Calculated properties

According to PBEsol, Cd₃MgSSe₃ (No. 160) has a mean electron effective mass of 0.10 m_e.